Calculated properties

crystal & symmetry & case & method & remark & result \\
\hline
tetragonal Ni$_{2}$GaAl & #123 & substitutional silicon impurity at the gallium site (Si$_\text{Ga}$), 12.5% Si doping & PBE & - & density of states within about 0.4 eV of the Fermi level 0.424 states/eV per atom \\
orthorhombic Te & #65 & (1 0 0) face, 11.3 Å slab & optB88-vdW & doubtful & density of states within about 0.2 eV of the Fermi level 0.556 states/eV per atom \\
trigonal GeSSe & #156 & - & PET-OMat-S+D3(BJ) (machine-learned potential) & - & volume 21.2 Å³ per atom \\
tetragonal Sn$_{2}$SeS & #123 & - & PET-OMat-S (machine-learned potential) & doubtful: the cell and its end members may not have kept one structure & energy of mixing from SnSe and SnS in the Fm-3m structure 14.27 meV/atom \\
fluorite-type PtSn$_{2}$ & - & (1 1 1) face, 7.6 Å slab & PBEsol & doubtful: it includes the strain energy of another functional's geometry & surface energy 0.63 J/m² \\
SnGeSe2 & Pmc21 & sheet, 1 layer & PBE & - & computed band gap 1.03 eV \\
LaB4C2 & Amm2 & Hf substituting for La, 1 in 4 & TPSS & doubtful: it includes the strain energy of another functional's geometry & substitution energy 2.62 eV \\
tetragonal KAgTe & #129 & (1 0 0) face, 9.4 Å slab & PBE+D3(BJ) & - & ionization energy 3.24 eV \\